Calculated properties

Crystal  Space group  Theory  Result
YPdSi2  Cmcm, No. 63  r2SCAN meta-GGA  formation energy -0.9 eV/atom
La5Ru2Ge  I4/mcm  r2SCAN meta-GGA  mean Bader charge (La) 1.04 e; mean Bader charge (Ru) -1.67 e; mean Bader charge (Ge) -1.88 e
La3Fe7B2  R-3m, No. 166  r2SCAN meta-GGA  plasma frequency 1.56 eV; rms Fermi velocity 1.62 ×10⁵ m/s; resistivity times mean free path 35.6 ×10⁻¹⁶ Ω m²; lowest plasma frequency 1.49 eV; highest plasma frequency 1.70 eV; resistivity times mean free path along best axis 34.1 ×10⁻¹⁶ Ω m²
La4Ni3Ge  Pmm2, No. 25  r2SCAN meta-GGA  absorption of a small sphere in water (400 to 700 nm) 15 μm²/μm³; absorption of a small sphere in water (700 to 1350 nm) 5.6 μm²/μm³
ScPtGe  Pnma, No. 62  r2SCAN meta-GGA  electrons per atom (filled shells, Ge 4p) 3.2; band centre from the Fermi level (filled shells, Ge 4p) -3.73 eV
Y3FeSn3  C2/m, No. 12  r2SCAN meta-GGA  net magnetic moment 0.0 μB/atom
Cs2Cu2CrTe4  C2/m, No. 12  r2SCAN+rVV10  field gradient Vzz (Cs) -8.64 ×10²¹ V/m²; field gradient's asymmetry (Cs) 0.21; quadrupole coupling size (Cs) 0.717 MHz; highest NQR line (Cs) 0.153 MHz; field gradient Vzz (Cu) 2.65 ×10²¹ V/m²; field gradient's asymmetry (Cu) 0.90
AcAg2F6  C2/m, No. 12  r2SCAN meta-GGA  electrons per atom (filled shells, F 2p) 5.6; band centre from the Fermi level (filled shells, F 2p) -3.69 eV
Zr2Ti3Rh  R-3m  r2SCAN meta-GGA  shear modulus 51.2 GPa; Young's modulus 136 GPa; Poisson ratio 0.33; density 6.48 g/cm³; hydrostatic bulk modulus 131 GPa; universal anisotropy index 0.38
Tl3Bi(AsO4)2  P-3m1, No. 164  r2SCAN meta-GGA  calculated least direct gap 3.44 eV; calculated band gap with spin-orbit coupling 2.61 eV
AgPbI3  Cmc2_1, No. 36  r2SCAN+rVV10  mean Bader basin volume (Ag) 25.2 Å³; mean Bader basin volume (Pb) 26.7 Å³; mean Bader basin volume (I) 48.0 Å³
Nb3RhN  Cmcm, No. 63  r2SCAN meta-GGA  volume 15 Å³/atom